DFT results

Ga4BAs5 (R3m) by PBE => E$_f$ -0.2 eV atom⁻¹